DFT (r2SCAN) gives Cu6Ge(01-18) in R-3m, rhombohedral a specific surface energy of 1.5 J m-2.
the study of a defect (r2SCAN, along one configuration coordinate) gives the point defect Rb_{Ba} in BaTi4(PO4)6 in R-3, rhombohedral a defect luminescence FWHM at 300 K of 0.79 eV and a Huang-Rhys factor of the defect of 15.3.
DFT (r2SCAN) predicts that Sc5Sn4(001) in Pnma, orthorhombic has a specific surface energy of 1.2 J m-2.
hybrid DFT (HSE06) predicts that KLiZnS2 in I-4m2 has a computed Eg of 3.7 eV.
r2SCAN+rVV10 gives Ba4SnS5 in I4/m, tetragonal a crystal density of 4.43 g/cm³ and a crystal binding energy relative to isolated atoms of 4.79 eV per atom.
r2SCANh predicts that Sr24W7SbO48 in P-1, triclinic has a computed Eg of 0.7 eV.
r2SCAN+rVV10 predicts that Ca4Au3Bi in I4/mmm, tetragonal has an E_form of -0.8 eV per atom.
r2SCAN+rVV10 gives Hf2ZrIrN in Cmcm, orthorhombic a bulk modulus B of 198 GPa.
DFT (r2SCAN) predicts that Na2CuAl2 in R-3m, rhombohedral has an E_form of 0.0 eV per atom.
r2SCAN+U predicts that Sr7PbW16O48 in C2/m, monoclinic has an E_form of -2.4 eV per atom.
r2SCAN+rVV10 predicts that Zn2BeO3 in Cc has a crystal density of 5.33 g/cm³, a decomposition energy ΔEd (compound minus competing phases) of 44 meV/atom and a crystal binding energy relative to isolated atoms of 4.71 eV per atom.
DFT (r2SCAN) predicts that beta-CdP2 has a smallest principal value of the conduction-band effective mass tensor of 0.56 m_e, an electron effective mass in the heaviest direction of 0.82 m_e, an interband spacing to the next-higher band at the electron band edge of 0.18 eV, a minimum energy separation to the next conduction band for states near the CBM of 0.01 eV, an energy separation between the CBM and the opposite-spin conduction band edge of 0.00 eV and a mh* along the lightest direction of 0.62 m_e.
DFT (r2SCAN) predicts that ZrMoP in P-62m has an elongation of the equilibrium crystal habit of 1, an equilibrium crystal shape (ECS) flatness of 1.02, a fraction of the Wulff shape covered by the predominant {hkl} family of 49.7 %, a Wulff-averaged surface energy of 2.32 J m-2, a formation energy ΔEf for a 5 nm crystallite of -0.785 eV per atom and an ECS sphericity of 0.96.
DFT (r2SCAN) gives Ba2Lu2O5(110) in Pbam, orthorhombic a specific surface energy of 0.8 J m-2.
DFT (r2SCAN) gives KU3O9 in P6/mmm, hexagonal (remark: the magnetic order is undecided) a largest atomic magnetic moment of 0.30 Bohr magnetons, a magnetization of 0.05 T, an abs(P(EF)) of 100 % and a min(E_non-FM) − EFM of 1 meV per magnetic atom.
r2SCAN+rVV10 predicts that cubic perovskite ScRh3B(211) has a specific surface energy of 2.8 J m-2.
DFT (r2SCAN) gives the (103) surface of Lu2NiAg in P4/mmm (no spin) a specific surface energy of 1.2 J m-2.
When CdSiAs2 (I-42d) is measured, the band gap is 1.6 eV (chalcopyrite, 298 K). DD-r2SCANH with spin-orbit coupling predicts that chalcopyrite CdSiAs2 has a computed Eg of 1.5 eV.
DFT (r2SCAN) predicts that the point defect Vac_{O}⁰ in scheelite HfGeO4 has a ΔM_tot per vacancy of 0.00 Bohr magnetons.
DFT (r2SCAN) gives Pb7HfSn8Te16(11-1) in P1, triclinic a specific surface energy of 0.2 J m-2.
DFT (r2SCAN) gives antiperovskite Mn3CuN in Pm-3m an E_form of -0.3 eV per atom.
r2SCAN+rVV10 predicts that the (201) surface of Ta4Pd3Te16 in C2/m has a specific surface energy of 0.2 J m-2.
DFT (r2SCAN) gives MoIr2(311) in Cmcm, orthorhombic a specific surface energy of 3.0 J m-2.
the study of adsorption in HSE06+D4 (starting from r2SCAN's structures) predicts that Li3Cu4(11-20) in R3, rhombohedral (remark: on one of two sides that nearly tie) has an E_ads(H) from HSE06+D4 of -0.52 eV, an E_ads(S) from HSE06+D4 of -2.63 eV and a HSE06-D4 adsorption energy of H relative to that of S of 2.11 eV.
DFT (r2SCAN) gives Ti2V2Ru in I4/mmm, tetragonal a shear modulus of 81 GPa and a Young's modulus (Y) of 205 GPa.
r2SCAN+rVV10 gives SrRhBi2 in Immm, orthorhombic an E_form of -0.6 eV per atom.
DFT (r2SCAN) predicts that Sc2Ir12Ge7 in P-6, hexagonal has an E_form of -0.4 eV per atom.
hybrid DFT (HSE06) predicts that La11ScIn20O48 in F222, orthorhombic has a V/N of 15 Å3/atom.
DFT (r2SCAN) gives Ni15Si24Bi in P3m1, trigonal a crystal density of 5.45 g/cm³, a decomposition energy ΔEd (compound minus competing phases) of 114 meV/atom, a crystal binding energy relative to isolated atoms of 4.87 eV per atom and a N(EF) of 0.22 per eV per atom.
DFT (r2SCAN) predicts that Pt2As2N in P-3m1, trigonal has a net magnetization of 0.0 μB per atom.
DFT (r2SCAN) predicts that K2Pb2O3(310) in I2_13, cubic has a specific surface energy of 0.5 J m-2.
DFT (r2SCAN) gives NbFeB3(131) in Cmcm, orthorhombic (remark: on (131), O next to Nb, H to B and Nb) a r2SCAN H2O* dissociation barrier of 0.83 eV, a r²SCAN barrier height Eb for dissociative chemisorption of gaseous H2O of 0.04 eV and a r2SCAN transition-state energy for H2O dissociation of 0.037 eV.